Crystal, Symmetry, System, Theory, Result
monoclinic MoO3 (molybdic anhydride), Pc, (012) surface, r2SCAN meta-GGA, surface formation energy 0.29 J/m2
half-Heusler TiNiSb, -, -, r2SCAN+rVV10, "degree of current spin polarization (negative when minority-spin dominated) 0.00 %; RMS Fermi velocity vF,rms 2.27 10⁵ m/s; smallest principal value of the plasma frequency tensor 2.41 eV; ρλ 20.7 10⁻¹⁶ Ω m²; best-axis ρλ product 20.7 10⁻¹⁶ Ω m²; worst-axis ρλ product 20.7 10⁻¹⁶ Ω m²"
ZrNbN, P4/nmm, -, linear response in PBEsol, electron-phonon mass enhancement parameter λ 0.72
Ra2U2O7, Fd-3m, -, r2SCAN+U, volume 18.0 Å3/atom
tetragonal Na4Fe3Ge3O12(O3), P-4, -, r2SCAN+U, volume 15.7 Å3/atom
ZrN, P63/mmc, spin-orbit: if heavy, r2SCAN meta-GGA, "r2SCAN resistivity of a square wire of width 8 nm at 300 K, including any spin-orbit correction 29.2 micro-ohm cm"
Li3Ga3Ge, P-4m2, -, r2SCAN meta-GGA, ΔEf -0.32 eV per atom
rhombohedral ScInSe2, R-3m, "temperature: 600, bands: hse06, doping: 19", "Boltzmann transport with scattering in proportion to the density of states (r2SCAN's bands fitted to HSE06's, with spin-orbit coupling)", "Seebeck coefficient at 600 K and an electron concentration of 10¹⁹ cm⁻³ (scattering rate proportional to the DOS) -244 μV/K; p-type Seebeck coefficient S (10¹⁹ cm⁻³, 600 K, DOS-proportional scattering) 164 μV/K"
monoclinic MgZr2N3, C2/c, "wavelength: 555, thickness: 200", "PBEsol, from the optical spectrum", Drude plasma frequency 4.87 eV
rhombohedral HgP4, R-3m, -, "HSE06 with spin-orbit coupling where it matters, at 300 K", HSE06 electron DOS mass 0.39 mₑ
GeSe2, Ibam, -, HSE06+D3, volume 27.4 Å3/atom
Sc2SbTe, P4/mmm, spin-orbit: if heavy, "the bands' velocities (r2SCAN, with PBEsol's spin-orbit correction)", Drude plasma frequency calculated with r2SCAN 4.12 eV
tetragonal Sr3TeO6 (tristrontium tellurate), I41/a, temperature: 300, Boltzmann equation in r2SCAN, "r2SCAN BTE lattice thermal conductivity at 300 K, averaged over x, y and z 0.76 W/m·K; lattice contribution to the thermal conductivity along the least conducting axis at 300 K, calculated by solving the BTE with the r²SCAN functional 0.66 W/m·K; max-to-min anisotropy ratio of the phonon thermal conductivity at 300 K from r²SCAN BTE calculations 1.23; mean fractional phonon linewidth ⟨Γ/ω⟩ at T = 300 K from r²SCAN 6.8 %; wave-like tunneling fraction of the lattice thermal conductivity at 300 K calculated with r2SCAN 71 %"
CaHfN2, R-3m, -, HSE06 hybrid DFT, calculated band gap 1.44 eV
orthorhombic CsNi2CoO6 (001), Cmcm, spin polarization neglected, r2SCAN+U, ionization energy 3.25 eV
monoclinic SrHf3S6 (131), C2/m, -, r2SCAN+rVV10, surface formation energy 0.63 J/m2
Na2SnGeI3Br3, R3, -, r2SCAN+rVV10, piezoelectric d coefficient for hydrostatic loading 104.4 pC/N; minimum principal strain per unit electric field along the polar axis 19.6 pC/N; largest shear piezoelectric strain constant 89.2 pC/N; max. thickness-shear k² 28.2 %
tetragonal CuBe2AlS4 (121), I-4, -, r2SCAN meta-GGA, surface formation energy 0.94 J/m2
tetragonal AgZnAuSiTe4, I-4, -, r2SCAN meta-GGA, density 6.40 g cm⁻³; cohesive energy of the solid 2.88 eV per atom
CuAlTe2, I-42d, -, r2SCAN meta-GGA, net magnetization 0.00 μ_B/atom
orthorhombic TiVO2, Pbcm, -, r2SCAN+U, calculated band gap 1.01 eV
rhombohedral GeAs3, R-3m, -, r2SCAN meta-GGA, volume 24.5 Å3/atom
hexagonal SrGaC3, P6/mmm, -, r2SCAN meta-GGA, ΔEf -0.29 eV per atom
rock-salt SrTe, Fm-3m, -, r2SCAN's bands fitted to HSE06's (with spin-orbit coupling), "energy gap Eg of the band structure used, at the HSE06+SOC level 2.15 eV"